Simulation summary

Formula  Symmetry  Case  Method  Remark  Result
polar orthorhombic (Pca21) HfO2 with La on 3.12% of the cation sites and H on 1.56% of the anion sites  -  zero stress, single Hf31LaO63H SQS cell, homogeneous polarization switching with polar and spacer layers interchanged  HSE06 on r²SCAN+rVV10 geometries  not checked against measurements; may be too low, as this method's own top may lie elsewhere; another path to the same state is lower  ferroelectric switching barrier 49.1 meV per formula unit
non-polar Pbcn phase of HfO2 with 6.25% of the cations replaced by Ba and 12.5% by Nb  -  unstressed, disorder represented by a single Hf26Nb4Ba2O64 quasirandom cell  r²SCAN+rVV10  not checked against measurements  energy relative to the polar orthorhombic Pca2_1 phase -6.8 meV per formula unit
TiRu  Pm-3m, no. 221  vacancy-assisted Ga migration, substitutional on the Ru site, paired with V_Ru  RPBE on r²SCAN geometries  not checked against measurements  solute–vacancy binding energy (positive = attractive) 0.04 eV
zinc-blende GaP  F-43m  Mg on Ga's site next to a vacancy of P, charge +1, spin 1/2, about C3v symmetry, nucleus: Ga with 4 P at 2.36 to 2.39 Å, 3.67 Å from the atom with the most spin, mean of 3 alike  hybrid DFT (HSE06)  this charge is never the stable one  integrated spin magnetization in the atom's Voronoi volume 0.005 electrons; s-orbital spin population in the atom's PAW sphere 0.001 electrons; p-orbital spin population in the atom's PAW sphere 0.003 electrons; d-orbital spin population in the atom's PAW sphere 0.002 electrons
bare wurtzite ZnO(10-10)  -  ordered monolayer of the carboxylic acid C5H10O2 (R-COOH → RCOO* + H*, R = butyl, H* on a surface anion)  r²SCAN+rVV10 on rev-vdW-DF2 geometries  this kind of calculation missed its lab check  grafting density giving the lowest per-molecule energy (of 2.98, 3.98 and 4.47) 2.98 molecules/nm²
Si2N2O  Cmc21, no. 36  Cr atom occupying a Si lattice site (Cr_Si), charge -2, spin 2, about C1 symmetry, nucleus: N with 2 Si at 1.65 Å and 1 Cr at 2.02 Å, 2.02 Å from the atom with the most spin  r²SCAN on HSE06 geometries  -  ¹⁴N nuclear quadrupole coupling constant -1.32 MHz; integrated spin magnetization in the atom's Voronoi volume 0.045 electrons
wet-chemical Si-H bond oxidation by aqueous H2O2 in a SiH(SiH3)2-H cluster representing silicon  -  3 additional explicit water molecules, 1 M etchant, single-step oxidation, alternative to the lowest pathway found  ωB97M-V/C-PCM//B3LYP-D4  this method missed its lab check  overall free-energy barrier ΔG‡ (25 °C, largest climb from the reactants or any earlier minimum) 166.0 kJ/mol
OH-terminated α-cristobalite SiO2(101) with 4.9 OH nm⁻² as single silanols  -  reaction O-GaEt2* + H → O-GaEt(CH2CH2)* + H2 (hydrogen abstraction by a radical; following O-H* + GaEt3 → O-GaEt2* + C2H6; the grafted Ga is bonded to one O and one OH of the surface), in-plane supercell area of 1.63 nm²  r²SCAN+rVV10  not checked against measurements  E_rxn (non-interacting reactants to non-interacting products) -0.40 eV; energy change on going from infinitely separated reactants to surface-bound products, before any desorb -0.42 eV; energy cost of releasing the product molecule from the surface into the gas phase 0.03 eV
amorphous mixed oxide of indium, gallium and zinc in the atomic proportions 10:1:1  -  O atom (bonded to 2 In, 1 Ga and 1 Zn; 3.87 Å from the defect) at interstitial H (charge -1; as a hydroxyl; nearest metals In at 2.4 Å, In at 2.7 Å, In at 2.8 Å, Ga at 2.9 Å and In at 3.4 Å)  DFT (r2SCAN)  such values missed their lab check; a learned potential made the glass; the structure isn't a minimum in HSE06; it may ionize in a larger cell; metals trap two of the electrons, and in HSE06 such forms are almost never as stable as charge +1; includes a lasting rearrangement of the glass  C_Q(¹⁷O) -1.62 MHz; quadrupolar asymmetry 0.21
ZrC  Fm-3m, no. 225  vacancy-assisted K migration, substitutional on the Zr site, paired with V_Zr  PBEsol on r²SCAN geometries  the same calculation in r2SCAN missed its lab check; a lower path may be missing  activation energy of diffusion at a fixed vacancy concentration 0.52 eV
wurtzite AlN with Mg on 12.5% of the cation sites and compensating vacancies on 4.17% of the N sites  -  stress-free, one quasi-random Al42Mg6N46 cell, lowest unconstrained path found for polarization reversal in 48 formula units  DFT (r2SCAN)  not checked against measurements  ferroelectric switching barrier 69.6 meV per formula unit
AlN  -  Ru atom occupying an Al lattice site (Ru_Al), charge -2, spin 3/2, about C3v symmetry, nucleus: Al with 4 N at 1.87 to 1.91 Å, 5.26 Å from the atom with the most spin, mean of 6 alike  DD-PBE0 on HSE06 geometries  -  quadrupole coupling constant C_Q(²⁷Al) 2.24 MHz; integrated spin magnetization in the atom's Voronoi volume 0.002 electrons